Calculations on monoclinic N3 Sc2 Ti4 Zn3 (C2/c) with r2SCAN yield a per-atom electron population of the occupied Sc(3d) states of 1.8, an occupied Sc 3d band center relative to the Fermi level of -2.21 eV, a per-atom electron population of the occupied Ti(3d) states of 2.8, an occupied Ti 3d band center relative to the Fermi level of -2.26 eV, a per-atom electron population of the occupied Zn(3d) states of 9.9 and an occupied Zn 3d band center relative to the Fermi level of -7.04 eV.

With r2SCAN, we obtain for monoclinic As1 Ca2 P1 Zn1 (P2_1/m) a Pugh's ductility index (B/G) of 1.99, a longitudinal speed of sound of 5.09 km s⁻¹, a transverse sound velocity of 2.79 km s⁻¹, a mean sound velocity vm of 3.11 km s⁻¹, a θD of 326 K and a minimum lattice thermal conductivity of 0.73 W m⁻¹ K⁻¹.

With r2SCAN, we obtain for TaVB (Pnma) an average QTAIM atomic volume of Ta of 13.9 Å^3, an average QTAIM atomic volume of V of 10.1 Å^3 and an average QTAIM atomic volume of B of 11.9 Å^3.

Calculations on tetragonal As3 Hf1 La2 Rh4 (P-4m2) with r2SCAN yield a N(EF) including spin-orbit coupling of 0.56 per eV per atom.

Calculations on orthorhombic Ni1 Rh1 Ru1 (Imm2) with r2SCAN yield a bare Drude plasma energy of 5.72 eV, a smallest eigenvalue of the unscreened plasma frequency tensor of 5.14 eV, a lowest-energy plasmon of 9.26 eV, a plasmonic quality factor −ε1/ε2 at 633 nm of 0.81, a fraction of incident sunlight absorbed by an opaque specimen of 21 % and a VLT (10 nm film) of 9 %.

Calculations on tetragonal As1 Ca1 Cl3 Eu2 (P4/mmm) with r2SCAN+rVV10 yield an absorptive part of the interband relative permittivity at 3 eV of 2.7 and an absorptive part of the interband relative permittivity at 5 eV of 2.8.

Calculations on Ni3Pt (C2/m) with r2SCAN yield a Ni–Ni nearest-neighbor distance of 2.48 Å and a nearest-neighbour Ni–Pt distance of 2.56 Å.

Calculations on monoclinic C18H8N2 (P2_1/c) with r2SCAN+rVV10 yield a stiffness matrix element C46 of 9.1 GPa.

Calculations on orthorhombic Cu5 Nb1 Pt6 (Cmmm) with r2SCAN yield an average imaginary part of the interband relative permittivity (800–2500 nm) of 45.

With r2SCAN, we obtain for trigonal Au1 Ni1 Si2 (P-3m1) an avg. Bader charge (Ni) of -0.66 e, an avg. Bader charge (Au) of -0.58 e and an avg. Bader charge (Si) of 0.62 e.

Calculations on orthorhombic In1 Mg4 Ni1 (Immm) with r2SCAN (remark: metallic, and in good metals electrons carry most of the heat) yield a Pugh's ductility index (B/G) of 2.11, a longitudinal speed of sound of 4.62 km s⁻¹, a transverse sound velocity of 2.49 km s⁻¹, a mean sound velocity vm of 2.78 km s⁻¹, a θD of 304 K and a minimum lattice thermal conductivity of 0.72 W m⁻¹ K⁻¹.

Calculations on triclinic Bi6 F8 O5 (P1) with r2SCAN yield an energy above the ground-state hull of 44 meV atom⁻¹, a cohesive energy (E_coh) of 3.89 eV per atom, a crystallographic density Dx of 8.71 g/cm^3 and a ΔHf (incl. SOC) of -1.888 eV per atom.